First-principles data

At the r2SCAN+rVV10 level, a rearranged configuration of clean monoclinic ZrO2(001) after HCl adsorption at 0.9 molecules/nm² (in-plane supercell area: 1.07 nm2) (remark: from a provisional projection) shows a bond-averaged Cl-Zr ICOHP for added Cl atoms with Zr coordination number 2 of -2.84 eV and a ⟨ICOBI⟩(Cl–Zr), added Cl, CN_Zr = 2 of 0.43.